Simulation summary

1. 180° domain wall on (010) in polar orthorhombic (Pca21) ZrO2, with the tetragonal pattern kept and the polar layers shifted by half a cell, strained across the polar axis by +3% along a and 0% along b: LDA on r²SCAN+rVV10 geometries (remark: not checked against measurements) wall energy 310 mJ/m², barrier for the whole wall to move one step (with oxygen staying in its cation tetrahedron) 54.5 mJ/m²
2. 180° wall between polar domains on the (31-40) plane of wurtzite ZnO, an IDB* with a kink every 3½ cells, whose step moves those kinks, at +2% biaxial strain across the polar axis: HSE06 on r²SCAN+rVV10 geometries (remark: not checked against measurements) wall energy 141.9 mJ/m², barrier for the whole wall to move one step 48.7 mJ/m²
3. 180° wall between polar domains on the (10-10) plane of wurtzite AlN, the zigzag inversion boundary IDB*, at +1% biaxial strain across the polar axis: HSE06 on r²SCAN+rVV10 geometries (remark: not checked against measurements) wall energy 236.3 mJ/m², barrier for the whole wall to move one step 475.9 mJ/m²
4. 180° wall between polar domains on the (10-10) plane of wurtzite Al0.926Zn0.037Ti0.037N, the zigzag inversion boundary IDB*, one random arrangement of 216 sites: LDA on r²SCAN+rVV10 geometries (remark: not checked against measurements) wall energy 243 mJ/m², mean barrier for the wall to move one step, held flat 473 mJ/m²
5. 180° wall between polar domains on the (21-30) plane of wurtzite Al0.917B0.083N, an IDB* with a kink every 2½ cells, whose step moves those kinks, one random arrangement of 216 sites: LDA on r²SCAN+rVV10 geometries (remark: not checked against measurements) wall energy 301 mJ/m²
6. 180° wall between polar domains on the (10-10) plane of wurtzite Ga0.870B0.130N, the zigzag inversion boundary IDB*, one random arrangement of 216 sites: LDA on r²SCAN+rVV10 geometries (remark: not checked against measurements) wall energy 357 mJ/m², mean barrier for the wall to move one step, held flat 631 mJ/m²
7. the 180° domain wall on (010) in polar orthorhombic (Pca21) HfO2, with the tetragonal pattern reversed and the polar layers in register, which is locally Pbca: LDA on r²SCAN+rVV10 geometries (remark: not checked against measurements) wall energy -39.9 mJ/m², barrier for the whole wall to move one step (with oxygen crossing the cation plane) 243.9 mJ/m²
8. 180° wall between polar domains on the (10-10) plane of wurtzite Al0.500Mg0.250Si0.250N, the zigzag inversion boundary IDB*, one random arrangement of 216 sites: r²SCAN+rVV10 (remark: not checked against measurements) wall energy 226 mJ/m², mean barrier for the wall to move one step, held flat 504 mJ/m²
9. 180° domain wall on (010) in polar orthorhombic (Pca21) Hf0.5Zr0.5O2, with the tetragonal pattern reversed and the polar layers in register, which is locally Pbca, cations ordered in planes that alternate along a: HSE06 on r²SCAN+rVV10 geometries (remark: not checked against measurements) wall energy -9.3 mJ/m², barrier for the whole wall to move one step (with oxygen staying in its cation tetrahedron) 508.6 mJ/m²
10. 180° domain wall on (010) in polar orthorhombic (Pca21) Zr0.75Hf0.25O2, with the tetragonal pattern reversed and the polar layers in register, which is locally Pbca, cations ordered with one Hf in each 12-atom cell: DFT (PBEsol) (remark: not checked against measurements) wall energy -20.4 mJ/m², barrier for the whole wall to move one step (with oxygen crossing the cation plane) 209.9 mJ/m², change in polarization across the wall (with oxygen crossing the cation plane) 133.2 μC/cm²
11. 180° (11-20) domain wall in the R3c phase of LiNb0.364Ta0.636O3, the Y wall, one random arrangement of 220 sites: LDA on r²SCAN+rVV10 geometries (remark: not checked against measurements) wall energy 82 mJ/m², mean barrier for the wall to move one step, held flat 27 mJ/m²
12. 180° wall between polar domains on the (21-30) plane of wurtzite Al0.954Sc0.046N, an IDB* with a kink every 2½ cells, whose step moves those kinks, one random arrangement of 216 sites: r²SCAN on r²SCAN+rVV10 geometries (remark: not checked against measurements) wall energy 252 mJ/m²